{"formula": "BeCdSn2As4", "sg": "I-42m, No. 121", "case": "neutral Be vacancy, supercell of 32 atoms", "xc": "GGA-PBEsol", "calculated E_gap (HOMO-LUMO) [eV]": 0.000}
{"formula": "ZrCoNiZn", "sg": "F-43m, No. 216", "case": "(110) facet, 8.5 Å slab", "xc": "MACE-MPA-0 (machine-learned potential)", "surface formation energy [J/m^2]": 1.56}
{"formula": "TiRu3P2", "sg": "Pmc2_1, No. 26", "xc": "r2SCAN+D3(BJ)-ATM", "electronic density of states near the Fermi level (within about 0.4 eV) [states/eV per atom]": 0.388}
{"formula": "CaTaN2", "sg": "R-3m", "case": "(10-10) surface, 5.4 Å film", "xc": "r²SCAN", "average nearest-neighbor distance ⟨dNN⟩ [Å]": 2.024, "slab thickness between the outermost nuclei [Å]": 6.302, "minimum nearest-neighbour distance [Å]": 1.811}
{"formula": "Zr4Ta2C5", "sg": "C2/m, No. 12", "case": "(010) facet, 9.7 Å slab", "xc": "DFT-LDA", "work function [eV]": 3.06}
{"formula": "Fe2NiB", "sg": "Pnma, No. 62", "case": "(100) facet, 7.9 Å slab", "xc": "DFT-LDA", "magnetization M [μB/atom]": 1.11}
{"formula": "Hf5S8Se2", "case": "neutral Se vacancy in a sheet, 30-atom simulation cell, with respect to the elemental phases", "xc": "GGA-PBEsol", "formation enthalpy [eV]": 3.24}
{"formula": "La2PtPd2", "sg": "Immm, No. 71", "case": "(010) facet, 13.3 Å slab", "xc": "r²SCAN", "electronic density of states near the Fermi level (within about 0.2 eV) [states/eV per atom]": 0.709}